Formula	Space group	Case	Theory	Result
CO5Sc5	No. 12	-	r²SCAN with the coupling to phonons	Sommerfeld coefficient γ in r2SCAN, with any correction for spin-orbit coupling 5.85 mJ/(mol K²)
LiSc3S4	C2/m	spin-orbit: if heavy	r²SCAN with the coupling to phonons	Sommerfeld coefficient γ in r2SCAN, with any correction for spin-orbit coupling 8.99 mJ/(mol K²)
N5Sc4Zr	No. 71	-	r²SCAN with the coupling to phonons	Sommerfeld coefficient γ in r2SCAN, with any correction for spin-orbit coupling 4.17 mJ/(mol K²)
NTa2	No. 162	-	Eliashberg theory (on r²SCAN's linear response, with PBEsol's spin-orbit correction)	Sommerfeld coefficient γ in r2SCAN, with any correction for spin-orbit coupling 3.03 mJ/(mol K²); superconducting temperature by anisotropic Eliashberg theory in r2SCAN, with any correction for spin-orbit coupling 0.5 K; electron-phonon coupling λ 0.42; superconducting temperature by isotropic Eliashberg theory 0.5 K; London penetration depth without defects in r2SCAN, with any correction for spin-orbit coupling 61 nm; coherence length without defects 1055 nm